Computed values

1. Ir<sub>2</sub>PtNi [I-4m2, No. 119], +0.75% biaxial strain in the (001) plane: rMS-RPBEl DOS within ~0.2 eV of E<sub>F</sub> 1.148 states/eV per atom, mean carrier speed at the Fermi energy 3.415 10⁵ m/s, strain energy 2.433 meV atom⁻¹, average in-plane stress (tensile positive) 3.684 GPa